Relaxed structures from a DFT study of Ge on Sb's site at the Ga core of the 90° Shockley partial in GaSb (F-43m)

They can include metastable forms and reference structures, such as a clean host or a free molecule. Learned potentials proposed many of the starting structures, and made any amorphous part.

The defect in the dipole's cell (Ga288GeSb287, net moment 0.8 μB), relaxed in r2SCAN:
576
Lattice="21.2393 -21.3152 0.0118 23.7565 21.3152 -0.032 0 0 17.3492" pbc="T T T"
Sb 22.13 -18.206 0.012
Ga 24.616 -17.322 0.012
Sb 24.501 -14.661 0.007
Sb 16.977 -14.636 0.01
Ga 19.488 -13.751 0.013
Ga 26.976 -13.733 0.001
Sb 11.882 -11.092 0.021
Sb 19.447 -11.088 0.009
Sb 26.921 -11.089 0
Ga 21.958 -10.209 0.006
Sb 29.426 -7.57 -0.005
Sb 21.986 -7.548 0.007
Ga 24.494 -6.66 0.003
Ga 31.916 -6.707 0.016
Ga 9.308 -6.612 0.016
Ga 16.985 -6.645 0
Sb 31.965 -4.055 0.016
Sb 17.103 -3.984 -0.005
Sb 24.611 -3.997 0.002
Sb 9.217 -3.947 0.018
Ga 4.152 -3.09 0.018
Ga 19.655 -3.108 0.001
Ga 27.121 -3.1 -0.006
Sb 20.007 -0.46 0.001
Ga 1.237 0.453 0.031
Sb 22.852 3.105 -0.003
Sb 38.353 3.064 0.005
Sb 15.509 3.228 -0.002
Ga 25.376 4.012 -0.004
Ga 40.851 4.019 -0.011
Ga 17.986 4.052 0
Sb 33.098 6.607 0.023
Sb 18.062 6.685 0.005
Sb 25.499 6.67 -0.002
Ga 35.629 7.527 -0.006
Ga 20.546 7.564 -0.002
Ga 28.021 7.552 0.002
Sb 13.115 10.165 -0.016
Sb 20.572 10.211 0.002
Sb 28.064 10.217 -0.001
Ga 15.599 11.036 0.025
Ga 23.059 11.111 -0.007
Ga 30.581 11.105 0.012
Sb 23.024 13.768 -0.01
Sb 30.558 13.776 -0.005
Ga 18.05 14.57 -0.015
Ga 25.517 14.663 -0.012
Sb 25.412 17.321 -0.019
Ga 20.402 18.182 -0.017
Sb 3.781 -0.436 0.096
Ga 8.577 0.651 0.077
Ga 33.074 3.913 0.069
Sb 15.579 13.675 0.067
Ga 34.464 -3.263 0.188
Ga 14.931 0.668 0.334
Sb 34.985 -0.683 0.695
Ga 12.635 0.666 1.336
Sb 37.624 -0.657 1.918
Sb 13.225 -3.853 2.003
Sb 11.852 3.158 2.001
Ga 7.135 3.988 1.967
Sb 28.193 -14.673 2.143
Sb 30.624 -11.111 2.145
Ga 13.175 -6.542 2.094
Ga 15.854 -3.045 2.143
Sb 31.103 -0.499 2.121
Sb 23.727 -0.445 2.15
Ga 26.277 0.46 2.092
Ga 42.515 0.473 2.138
Ga 14.27 4.138 2.127
Ga 9.408 7.574 2.086
Sb 21.652 17.29 2.15
Ga 24.122 18.197 2.147
Sb 18.393 -18.191 2.178
Ga 20.887 -17.294 2.18
Sb 20.758 -14.641 2.176
Ga 15.66 -13.793 2.179
Ga 23.255 -13.762 2.168
Sb 15.653 -11.104 2.171
Sb 23.204 -11.105 2.17
Ga 33.121 -10.296 2.159
Ga 10.624 -10.157 2.193
Ga 18.179 -10.208 2.18
Ga 25.695 -10.211 2.17
Sb 33.112 -7.668 2.165
Sb 25.716 -7.557 2.17
Sb 10.636 -7.459 2.18
Sb 18.214 -7.535 2.186
Ga 20.742 -6.66 2.177
Ga 28.209 -6.678 2.161
Sb 5.464 -3.954 2.193
Sb 20.865 -3.996 2.183
Sb 28.302 -4.02 2.163
Ga 38.003 -3.272 2.167
Ga 30.796 -3.158 2.187
Ga 23.392 -3.096 2.168
Ga 7.973 -2.992 2.219
Sb 16.401 -0.429 2.24
Ga 18.895 0.447 2.199
Ga 5.097 0.472 2.246
Sb 4.645 3.116 2.16
Sb 19.143 3.103 2.171
Sb 26.635 3.108 2.152
Ga 36.937 3.862 2.166
Ga 21.64 4 2.169
Ga 29.206 3.97 2.16
Sb 29.295 6.645 2.162
Sb 36.886 6.572 2.156
Sb 14.343 6.749 2.168
Sb 21.76 6.657 2.167
Ga 31.84 7.509 2.205
Ga 16.839 7.554 2.175
Ga 24.259 7.564 2.166
Sb 16.849 10.187 2.189
Sb 24.304 10.225 2.165
Sb 31.869 10.206 2.178
Ga 19.326 11.085 2.171
Ga 26.81 11.122 2.165
Sb 19.289 13.732 2.169
Sb 26.791 13.786 2.16
Ga 21.763 14.637 2.16
Ga 29.3 14.695 2.167
Sb 23.778 20.856 2.156
Ga 35.585 -6.82 2.275
Sb 34.289 3.011 2.291
Sb 35.559 -4.188 2.376
Sb 7.694 -0.33 2.381
Ga 33.548 0.445 2.611
Sb 12.663 -0.374 3.87
Ga 12.076 -2.969 4.228
Sb 41.228 -0.463 4.243
Ga 29.871 0.448 4.241
Ga 38.654 0.453 4.2
Ga 10.668 4.085 4.217
Sb 10.647 6.72 4.245
Sb 22.145 -18.2 4.343
Ga 24.63 -17.307 4.332
Sb 24.487 -14.659 4.34
Sb 16.974 -14.649 4.342
Ga 19.487 -13.762 4.342
Ga 26.974 -13.788 4.317
Sb 19.45 -11.101 4.341
Sb 26.91 -11.137 4.331
Ga 29.388 -10.261 4.318
Ga 14.396 -10.156 4.329
Ga 21.96 -10.219 4.338
Sb 21.991 -7.559 4.338
Sb 29.38 -7.627 4.33
Sb 14.412 -7.462 4.302
Ga 31.88 -6.855 4.333
Ga 24.493 -6.661 4.335
Sb 31.88 -4.236 4.33
Sb 24.609 -4.003 4.331
Ga 4.12 -3.109 4.348
Ga 19.621 -3.086 4.348
Ga 27.113 -3.109 4.328
Sb 3.763 -0.452 4.345
Sb 27.383 -0.454 4.302
Ga 1.255 0.463 4.325
Sb 15.426 3.1 4.274
Sb 22.866 3.105 4.333
Sb 38.322 3.098 4.319
Sb 8.187 3.23 4.284
Ga 17.913 3.981 4.333
Ga 25.392 4.007 4.323
Ga 40.847 4.006 4.306
Sb 18.031 6.636 4.342
Sb 25.513 6.673 4.328
Ga 20.52 7.531 4.334
Ga 35.63 7.511 4.335
Ga 13.118 7.589 4.336
Ga 28.037 7.565 4.326
Sb 13.114 10.213 4.34
Sb 20.558 10.184 4.333
Sb 28.088 10.239 4.327
Ga 23.044 11.094 4.334
Ga 30.611 11.15 4.337
Sb 23.012 13.752 4.329
Sb 30.622 13.839 4.328
Ga 18.051 14.594 4.347
Ga 25.503 14.646 4.325
Sb 25.389 17.303 4.317
Ga 20.409 18.2 4.314
Sb 11.883 -11.103 4.354
Ga 16.96 -6.607 4.353
Ga 9.389 -6.489 4.356
Sb 39.216 -4.073 4.361
Sb 17.047 -3.935 4.362
Sb 9.411 -3.778 4.353
Sb 19.985 -0.439 4.419
Ga 15.147 0.429 4.391
Ga 22.536 0.453 4.357
Sb 30.434 3.065 4.357
Sb 33.092 6.597 4.406
Ga 15.614 11.026 4.367
Sb 15.601 13.654 4.406
Ga 34.289 -3.291 4.541
Ga 33.057 3.9 4.466
Ga 8.773 0.67 4.672
Sb 33.801 -0.696 5.066
Ga 11.054 0.646 5.688
Sb 31.149 -0.671 6.261
Sb 37.666 -0.504 6.433
Ga 42.495 0.458 6.417
Sb 11.815 3.133 6.372
Ga 9.429 7.563 6.437
Sb 18.369 -18.202 6.51
Ga 20.871 -17.307 6.511
Sb 20.745 -14.651 6.516
Sb 28.188 -14.621 6.516
Ga 23.243 -13.771 6.511
Ga 15.708 -13.741 6.51
Sb 15.677 -11.07 6.494
Sb 23.193 -11.114 6.511
Sb 30.63 -11.113 6.486
Ga 33.115 -10.258 6.521
Ga 10.624 -10.163 6.522
Ga 18.2 -10.197 6.508
Ga 25.685 -10.23 6.497
Sb 25.699 -7.578 6.505
Sb 33.108 -7.631 6.53
Sb 10.634 -7.466 6.521
Sb 18.232 -7.534 6.503
Ga 20.757 -6.659 6.505
Ga 28.191 -6.716 6.501
Ga 13.171 -6.55 6.493
Sb 28.253 -4.071 6.503
Sb 5.431 -3.996 6.508
Sb 20.879 -4.001 6.501
Sb 13.217 -3.86 6.481
Ga 30.742 -3.274 6.479
Ga 37.961 -3.17 6.509
Ga 23.406 -3.102 6.503
Ga 7.928 -3.042 6.505
Sb 23.75 -0.453 6.514
Ga 26.258 0.478 6.493
Sb 4.601 3.117 6.505
Sb 19.119 3.091 6.506
Sb 26.615 3.122 6.503
Ga 14.298 3.998 6.463
Ga 21.63 3.986 6.497
Ga 29.166 4.007 6.496
Ga 37.043 3.991 6.527
Ga 7.056 4.059 6.501
Sb 14.325 6.648 6.484
Sb 21.753 6.648 6.502
Sb 29.279 6.672 6.505
Sb 36.953 6.66 6.502
Ga 16.81 7.521 6.511
Ga 24.256 7.547 6.497
Ga 31.817 7.548 6.541
Sb 16.84 10.163 6.533
Sb 24.299 10.208 6.499
Sb 31.86 10.23 6.515
Ga 19.322 11.056 6.503
Ga 26.805 11.1 6.497
Sb 19.298 13.703 6.5
Sb 26.776 13.762 6.492
Ga 21.762 14.644 6.496
Ga 29.282 14.659 6.49
Sb 21.657 17.303 6.487
Ga 24.129 18.209 6.486
Sb 23.803 20.871 6.46
Ga 35.594 -6.806 6.58
Sb 35.566 -4.175 6.649
Ga 15.811 -3.007 6.554
Sb 7.338 -0.428 6.61
Ga 18.673 0.449 6.58
Ga 4.858 0.457 6.553
Sb 34.522 3.064 6.636
Sb 16.071 -0.348 6.736
Ga 35.239 0.49 6.944
Sb 11.066 -0.412 8.203
Ga 30.135 0.451 8.543
Sb 14.446 -7.513 8.64
Ga 11.715 -3.002 8.554
Sb 27.55 -0.457 8.594
Sb 41.388 -0.465 8.625
Ga 38.905 0.437 8.552
Sb 30.472 3.094 8.636
Ga 10.687 4.08 8.56
Sb 10.643 6.708 8.61
Ga 13.128 7.548 8.65
Sb 22.126 -18.205 8.686
Ga 24.606 -17.31 8.685
Sb 24.491 -14.654 8.682
Sb 16.977 -14.636 8.685
Ga 19.489 -13.75 8.687
Ga 26.961 -13.726 8.676
Sb 11.882 -11.092 8.695
Sb 19.448 -11.088 8.684
Sb 26.921 -11.084 8.674
Ga 14.407 -10.191 8.668
Ga 21.958 -10.209 8.68
Ga 29.413 -10.218 8.655
Sb 29.427 -7.57 8.67
Sb 21.986 -7.548 8.682
Ga 24.495 -6.662 8.677
Ga 31.917 -6.706 8.691
Ga 9.306 -6.616 8.691
Ga 16.985 -6.646 8.675
Sb 31.965 -4.054 8.69
Sb 39.208 -4.102 8.654
Sb 9.214 -3.951 8.693
Sb 17.105 -3.985 8.669
Sb 24.611 -3.999 8.677
Ga 4.15 -3.099 8.692
Ga 19.656 -3.109 8.675
Ga 27.121 -3.1 8.669
Sb 20.008 -0.461 8.675
Ga 1.231 0.452 8.706
Ga 22.521 0.456 8.658
Sb 8.265 3.108 8.657
Sb 22.85 3.104 8.672
Sb 38.356 3.065 8.679
Sb 15.513 3.23 8.675
Ga 33.073 3.913 8.744
Ga 25.374 4.011 8.67
Ga 40.855 4.02 8.664
Ga 17.99 4.053 8.676
Sb 33.098 6.607 8.698
Sb 18.062 6.686 8.68
Sb 25.497 6.669 8.673
Ga 35.629 7.527 8.669
Ga 20.546 7.564 8.672
Ga 28.02 7.55 8.677
Sb 13.122 10.176 8.658
Sb 20.572 10.211 8.677
Sb 28.062 10.215 8.673
Ga 15.605 11.042 8.7
Ga 23.059 11.11 8.667
Ga 30.58 11.102 8.687
Sb 15.582 13.679 8.742
Sb 23.023 13.766 8.665
Sb 30.556 13.772 8.67
Ga 18.053 14.573 8.66
Ga 25.515 14.66 8.663
Sb 25.409 17.318 8.655
Ga 20.403 18.184 8.657
Sb 3.772 -0.444 8.769
Ga 8.596 0.433 8.753
Ga 34.465 -3.263 8.863
Ga 14.946 0.669 9.011
Sb 34.986 -0.682 9.369
Ga 12.656 0.661 10.011
Sb 37.625 -0.656 10.592
Sb 13.229 -3.858 10.68
Sb 11.873 3.149 10.703
Sb 28.188 -14.629 10.83
Sb 15.653 -11.104 10.847
Sb 23.204 -11.103 10.846
Sb 30.625 -11.107 10.822
Ga 33.124 -10.294 10.835
Sb 33.112 -7.666 10.84
Sb 25.717 -7.559 10.846
Ga 28.21 -6.679 10.837
Ga 13.175 -6.546 10.77
Sb 28.302 -4.021 10.838
Ga 38.003 -3.272 10.842
Ga 23.393 -3.096 10.842
Ga 15.858 -3.046 10.817
Sb 31.103 -0.499 10.795
Sb 23.727 -0.445 10.824
Ga 26.277 0.46 10.767
Ga 42.516 0.474 10.814
Sb 4.601 3.103 10.846
Sb 19.143 3.102 10.849
Sb 26.634 3.108 10.826
Ga 36.937 3.862 10.841
Ga 7.045 4.047 10.811
Ga 21.639 4 10.844
Ga 29.205 3.97 10.834
Ga 14.285 4.14 10.811
Sb 29.295 6.645 10.837
Sb 36.886 6.572 10.83
Sb 21.76 6.656 10.842
Sb 14.346 6.751 10.846
Ga 9.419 7.578 10.78
Ga 24.258 7.563 10.841
Sb 24.302 10.223 10.84
Ga 19.327 11.085 10.846
Ga 26.808 11.119 10.84
Sb 19.289 13.733 10.844
Sb 26.787 13.782 10.835
Ga 21.763 14.637 10.835
Ga 29.296 14.687 10.842
Sb 21.653 17.291 10.824
Ga 24.123 18.197 10.822
Sb 23.778 20.856 10.833
Sb 18.396 -18.19 10.854
Ga 20.89 -17.293 10.86
Sb 20.757 -14.641 10.852
Ga 15.66 -13.793 10.854
Ga 23.252 -13.759 10.85
Ga 10.623 -10.157 10.868
Ga 18.179 -10.208 10.855
Ga 25.696 -10.214 10.851
Sb 10.635 -7.459 10.856
Sb 18.214 -7.535 10.861
Ga 20.743 -6.66 10.852
Sb 5.457 -3.964 10.87
Sb 20.866 -3.996 10.858
Ga 30.796 -3.158 10.862
Ga 7.966 -3.016 10.905
Sb 16.409 -0.431 10.918
Ga 18.9 0.446 10.875
Ga 5.083 0.46 10.921
Ga 31.84 7.509 10.88
Ga 16.841 7.556 10.851
Sb 16.851 10.189 10.864
Sb 31.868 10.205 10.853
Ga 35.586 -6.818 10.95
Sb 34.289 3.011 10.966
Sb 35.56 -4.187 11.05
Sb 7.671 -0.355 11.088
Ga 33.549 0.445 11.285
Sb 12.662 -0.374 12.547
Ga 12.076 -2.969 12.9
Sb 41.228 -0.463 12.918
Ga 29.871 0.448 12.916
Ga 38.654 0.453 12.875
Ga 10.663 4.085 12.909
Sb 10.647 6.72 12.936
Sb 22.144 -18.201 13.028
Ga 24.629 -17.307 13.04
Sb 24.487 -14.659 13.019
Sb 16.974 -14.65 13.017
Ga 19.487 -13.762 13.019
Ga 26.974 -13.789 13.029
Sb 11.883 -11.103 13.029
Sb 19.45 -11.101 13.017
Sb 26.91 -11.138 13.015
Ga 29.388 -10.262 12.998
Ga 14.396 -10.155 13.005
Ga 21.96 -10.219 13.015
Sb 21.991 -7.559 13.014
Sb 29.38 -7.627 13.005
Sb 14.411 -7.46 12.979
Ga 31.88 -6.855 13.009
Ga 24.493 -6.661 13.011
Ga 16.96 -6.607 13.027
Ga 9.389 -6.489 13.034
Sb 31.88 -4.237 13.005
Sb 39.216 -4.073 13.036
Sb 24.609 -4.003 13.006
Sb 17.047 -3.935 13.038
Sb 9.411 -3.778 13.039
Ga 4.12 -3.11 13.027
Ga 19.621 -3.086 13.023
Ga 27.113 -3.109 13.002
Sb 3.764 -0.453 13.029
Sb 27.383 -0.454 12.977
Ga 1.255 0.462 13.003
Ga 22.538 0.453 13.032
Sb 15.426 3.099 12.959
Sb 22.866 3.105 13.008
Sb 30.434 3.065 13.031
Sb 38.322 3.097 12.994
Sb 8.185 3.233 13.035
Ga 17.914 3.981 13.012
Ga 25.392 4.007 12.998
Ga 40.848 4.006 12.982
Sb 18.031 6.636 13.018
Sb 25.514 6.673 13.003
Ga 20.52 7.531 13.009
Ga 35.63 7.511 13.01
Ga 13.119 7.588 13.014
Ga 28.037 7.565 13.001
Sb 13.113 10.213 13.017
Sb 20.558 10.184 13.009
Sb 28.088 10.239 13.002
Ga 15.614 11.026 13.042
Ga 23.044 11.094 13.009
Ga 30.611 11.15 13.012
Sb 23.011 13.751 13.005
Sb 30.622 13.839 13.003
Ga 18.051 14.594 13.022
Ga 25.503 14.646 13.001
Sb 25.388 17.302 12.993
Ga 20.409 18.2 12.988
Sb 19.988 -0.439 13.096
Ga 15.149 0.428 13.065
Ga 33.056 3.9 13.14
Sb 33.092 6.597 13.08
Sb 15.601 13.654 13.081
Ga 34.289 -3.291 13.216
Ga 8.778 0.668 13.358
Sb 33.801 -0.696 13.74
Ga 11.064 0.652 14.372
Sb 31.149 -0.671 14.936
Sb 37.665 -0.505 15.107
Ga 42.495 0.457 15.093
Sb 11.792 3.139 15.076
Ga 14.279 3.994 15.143
Ga 9.418 7.557 15.131
Sb 23.803 20.871 15.137
Sb 18.367 -18.203 15.187
Ga 20.868 -17.308 15.192
Sb 20.745 -14.652 15.192
Sb 28.192 -14.668 15.204
Ga 23.245 -13.774 15.193
Ga 15.707 -13.741 15.185
Sb 15.676 -11.07 15.169
Sb 23.193 -11.116 15.187
Sb 30.627 -11.118 15.163
Ga 33.112 -10.262 15.197
Ga 10.625 -10.163 15.197
Ga 18.199 -10.197 15.183
Ga 25.684 -10.228 15.178
Sb 25.698 -7.576 15.181
Sb 33.107 -7.634 15.205
Sb 10.635 -7.467 15.197
Sb 18.232 -7.534 15.178
Ga 20.756 -6.659 15.18
Ga 28.19 -6.716 15.176
Ga 13.169 -6.544 15.169
Sb 28.253 -4.071 15.178
Sb 5.437 -3.985 15.186
Sb 20.879 -4 15.177
Sb 13.214 -3.851 15.159
Ga 30.742 -3.274 15.154
Ga 37.961 -3.171 15.184
Ga 23.405 -3.102 15.177
Ga 7.933 -3.017 15.192
Ga 15.81 -3.005 15.229
Sb 23.751 -0.453 15.19
Ga 4.871 0.468 15.228
Ga 26.258 0.478 15.168
Sb 4.639 3.126 15.192
Sb 19.122 3.091 15.182
Sb 26.616 3.122 15.178
Ga 21.632 3.987 15.172
Ga 29.167 4.007 15.17
Ga 37.042 3.991 15.201
Sb 14.322 6.644 15.161
Sb 21.755 6.649 15.177
Sb 29.28 6.672 15.18
Sb 36.952 6.66 15.177
Ga 16.808 7.519 15.186
Ga 24.258 7.549 15.172
Ga 31.817 7.549 15.216
Sb 16.838 10.161 15.208
Sb 24.301 10.211 15.174
Sb 31.86 10.23 15.19
Ga 19.321 11.056 15.178
Ga 26.807 11.103 15.172
Sb 19.297 13.702 15.175
Sb 26.78 13.767 15.167
Ga 21.762 14.643 15.171
Ga 29.287 14.667 15.166
Sb 21.656 17.303 15.162
Ga 24.129 18.209 15.162
Ga 35.593 -6.808 15.255
Sb 35.566 -4.176 15.323
Sb 7.356 -0.404 15.322
Ga 18.672 0.45 15.255
Sb 34.521 3.064 15.31
Ga 7.142 3.995 15.347
Sb 16.07 -0.347 15.411
Ga 35.238 0.49 15.619
Sb 11.013 -0.393 16.895
Ga 11.713 -2.976 17.229
Ga 38.903 0.436 17.227
Ga 30.136 0.451 17.218
Ga 10.532 4.022 17.24
Ga 14.407 -10.189 17.342
Ga 29.411 -10.218 17.33
Sb 14.445 -7.511 17.314
Sb 39.206 -4.104 17.328
Sb 27.55 -0.457 17.269
Sb 41.387 -0.467 17.299
Ga 22.52 0.457 17.333
Ge 8.28 3.121 17.332
Sb 30.472 3.094 17.311
Sb 10.633 6.667 17.286
Ga 13.111 7.533 17.324
